La2Ir3Si2 (space group Amm2, orthorhombic) by PBE → shear modulus 43 GPa, Young's modulus 116 GPa
iron dioxide (FeO2) (space group P-31m, trigonal) by r2SCAN → magnetic moment 0.00 μB per atom
Hf3Ru3Ge2P (space group P-62m, hexagonal) by r2SCAN → magnetic moment 0.00 μB per atom
Li4BaAs2 (space group R-3m, rhombohedral) by HSE06 → calculated band gap 1.24 eV
Co3IrS8 (space group R-3), pair: Co Ir by PET-OMATPES, in a cluster expansion on structures that the potential relaxed and DFT didn't → disordering temperature by a learned potential's cluster expansion 195 K, temperature of full disorder by a learned potential's cluster expansion 199 K, share of antisites at 1000 K by a learned potential's cluster expansion 75 %, ordering energy by a learned potential's cluster expansion 6 meV per atom
ThCoIrSi2 (space group P4/nmm, tetragonal) by r2SCAN → shear modulus 65 GPa, Young's modulus 175 GPa
CoMnFeTaO6 (space group P1, triclinic) by r2SCAN → largest atomic moment 4.03 μB, magnetisation 0.21 T, lead of parallel spins over the best other order -87.5 meV per magnetic atom
Ca4SbAsO (space group Pnma, orthorhombic) by r2SCAN+rVV10 → density 3.53 g/cm³, energy above competing phases 81 meV/atom, cohesive energy 4.36 eV/atom